Computed values

crystal, system, theory, remark, optical effective mass of the holes [m_e], unscreened plasma energy [eV]
InAs (F-43m) with a substitutional tin concentration of 1.1×10²¹ cm⁻³ (6.25% of the arsenic sublattice), "ordered doping with neutral centers, lattice parameters constrained to undoped r2SCAN+rVV10 values, excluding spin-orbit coupling", HSE06 on r2SCAN geometries, "this method missed its lab check; the mass is rough, as the band is strongly mixed", 0.459, 1.83